First-principles data

* beta-gallia (C2/m, monoclinic), Si incorporated on the Ga sublattice paired with Zn incorporated on the Ga sublattice, charge 0, at a 4-fold site of Ga, C1 symmetry, atom: the defect's Si, with 4 O as neighbours: DFT (r2SCAN) on-site force constant (stiffest axis, with all other atoms held) 46.4 eV/Å², on-site force constant (middle axis, with all other atoms held) 40.4 eV/Å², on-site force constant (softest axis, with all other atoms held) 37.0 eV/Å²
* α-cristobalite SiO<sub>2</sub>(101) slab bearing 4.9 single silanols (≡Si-OH) per square nanometer of surface, band of the Mo-O stretch of O bonded to Mo and Si (mixed with the Si-O stretch of O bonded to Mo and Si; one mode per cell) at the reacting site after the step O-MoCl4* + SiH4 → O-MoHCl3* + SiH3Cl (earlier: MoCl5 binds at O-H and loses Cl as HCl), A<sub>cell</sub> = 1.6 nm²: r2SCAN+rVV10 (remark: not checked against measurements; noisy force constants; the product may have lower forms) infrared intensity (per cell, field normal to the surface) 490 km/mol
* tetragonal (P42/nmc) Hf0.5Zr0.5O2 with N on 3.12% of the anion sites and compensating vacancies on 1.56% of the O sites, clamped to the polar phase's (001) plane at -2% biaxial strain, in its own lowest orientation, one quasi-random Hf16Zr16O61N2 cell: DFT (PBEsol) (remark: not checked against measurements) shortest edge of the pseudocubic cell 4.935 Å, middle edge of the pseudocubic cell 5.131 Å, longest edge of the pseudocubic cell 5.134 Å
* BN (F-43m), C on B's site next to S on N's site, charge +1, spin 1/2, about C3v symmetry, nucleus: B with 4 N at 1.54 to 1.56 Å, 2.28 Å from the atom with the most spin, mean of 3 alike: DD-PBE0 on HSE06 geometries isotropic ¹¹B hyperfine coupling a 9.43 MHz, axial ¹¹B hyperfine coupling b (A∥ = a + 2b) 1.01 MHz, quadrupole coupling eQVzz/h of ¹¹B 0.38 MHz, net spin on the atom (in its Voronoi cell) 0.015 electrons
* 4H-silicon carbide, Cl incorporated on the C sublattice paired with P incorporated on the Si sublattice, 4H polytype, charge 0, Cs symmetry, local vibrational mode: the 3rd highest of 3, mostly of atoms other than the defect's P, in a phonon gap: DFT (r2SCAN) (remark: its lab check passed, but had no case like this) harmonic wavenumber 669 cm-1
* fluorine-modified germanium (100) (starting surface: clean, p(2×2) asymmetric dimers, amount added: 1.6 atoms/nm²), recoil ejection of F from the surface, 5.173 eV primary knock-on atom F in the topmost position, 1 F–Ge bond to the slab, directed along the normal toward vacuum, 1.28 nm² cell, 0 K, one simulation: r2SCAN molecular dynamics force pulling the F back (at 7.8 fs) 3.14 eV/Å, force pulling the F back (at 17.3 fs) 2.25 eV/Å, force pulling the F back (at 27.1 fs) 1.30 eV/Å, force pulling the F back (at 41.23 fs) 0.63 eV/Å, force pulling the F back (at 57.56 fs) 0.34 eV/Å
* cubic yttrium(III) oxide (Ia-3, cubic), Sb incorporated on the Y sublattice, on Y bonded to 6 O at 2.28 Å on average, magnetization 0 μB per cell at charge 0 and 1 μB per cell at charge -1, not the lowest-energy form at charge 0: HISS (remark: one charge is never the lowest (negative U); the host also self-traps holes; such values missed their lab check) vertical emission energy if radiative (hole capture at charge -1) 3.13 eV
* sapphire (aluminium oxide), Ca incorporated on the Al sublattice paired with N incorporated on the O sublattice, charge -1, spin 1/2, about C1 symmetry, nucleus: Al with 5 O at 1.87 to 1.99 Å and 1 N at 1.90 Å, 1.9 Å from the atom with the most spin: hybrid DFT (HSE06) (remark: the isotropic part lacks core polarization) principal ²⁷Al hyperfine value (smallest in size) -27.2 MHz, principal ²⁷Al hyperfine value (middle in size) -30.4 MHz, principal ²⁷Al hyperfine value (largest in size) -30.9 MHz
* SiCl4 adsorbed on Si-terminated tetragonal WSi2(112) precovered with 18.5 W per nm², 1.24 nm² cell: rev-vdW-DF2 (remark: an adsorbed state may be short-lived; it may split as it lands; the layer is metastable) shortest bond from adsorbate Cl to surface W 2.46 Å, longest Cl-Si bond length within the adsorbate 2.17 Å
* wurtzite Zn0.67Mg0.33O with Ga on 8.33% of the cation sites and compensating vacancies on 4.17% of the cation sites, stress-free, one quasi-random Zn26Mg16Ga4O48 cell, lowest unconstrained path found for polarization reversal in 48 formula units: HSE06 on r2SCAN+rVV10 geometries calculated band gap (at the transition state) 2.90 eV
* reaction Sc(N(CH3)2)3* → Sc(N(CH3)2)2* + N(CH3)2* on Al/Sc-terminated Al3Sc(111) precovered with 15.3 Al per nm², lateral cell area: 2.03 nm²: RPBE//rev-vdW-DF2 (remark: the surface itself rearranges; only an estimate, as no saddle converged) energy of the transition state relative to the gas-phase reactant -1.53 eV, energy of the transition state less that on the clean surface, both relative to the gas -1.26 eV
* half a monolayer of O in threefold-hollow sites on Mo(110), 2×1, band of the antisymmetric N-H stretch of NH2 bonded to Mo and N (one mode per cell) at the reacting site after the step N2H4 → NHNH2* + H* (N2H4 dissociates at a bond to H), A<sub>cell</sub> = 1.1 nm²: rev-vdW-DF2 (remark: the product may have lower forms) mean length of the stretching bonds 1.032 Å
* HfN (hafnium mononitride) (Fm-3m, cubic), Cr interstitial migration: RPBE on r2SCAN geometries (remark: not checked against measurements) migration barrier (in all three dimensions) 0.88 eV, solution energy at the highest saddle (against bulk Cr) 8.76 eV
* reaction AlH2(acac)* → AlH(acac)* + H* on Al-terminated NiAl(100), acac: acetylacetonate: rev-vdW-DF2 (remark: this method missed its lab check) energy of the transition state relative to the gas-phase reactant -3.35 eV
* Ge(001)-(2×1):H, reaction H* + H* → H2(g) (recombinative desorption) at neighbouring atoms of two dimers in one row (Ge-H and Sn-H), lateral cell area of 2.56 nm²: HSE06-D3(BJ)//r2SCAN+rVV10 (remark: r2SCAN+rVV10 missed its lab check on barriers) activation barrier 1.47 eV, reverse barrier (from the adsorbed products) 0.32 eV
* fluorinated monoclinic HfO2(-111), with 18.3 F per nm², reaction Hf(tfac)* + F* + Htfac(g) → Hf(tfac)2* + HF(g) (tfac = trifluoroacetylacetonate) at a top Hf atom (originally bonded to 6 F; already out on the surface, 6.3 Å from its lattice site), in a rebuilt form of the surface, 1.31 nm² cell: ωB97M-V//r2SCAN+rVV10 (remark: not checked against measurements; crowded by its periodic images; the surface has many rebuilt forms, and lower ones may exist; the surface is metastable, as it has a lower form) reaction energy of the ligand's uptake -0.74 eV